At the SCAN+rVV10 level, KLiCd<sub>3</sub>O<sub>4</sub> (Cm, no. 8) shows a theoretical smallest direct gap of 1.037 eV.

At the optPBE-vdW level, C<sub>12</sub>H<sub>4</sub>F<sub>4</sub>At<sub>2</sub>O<sub>2</sub> (P-1, no. 2) shows a theoretical smallest direct gap of 0.806 eV.

At the SCC-DFTB+LJ (tight binding) level, C<sub>20</sub>H<sub>8</sub>S<sub>2</sub> (P2<sub>1</sub>/c, no. 14) (under 2 GPa) shows a theoretical smallest direct gap of 2.112 eV.

According to GLLB-SC, 2H-CuAlO2 (P63/mmc) has a theoretical smallest direct gap of 4.211 eV.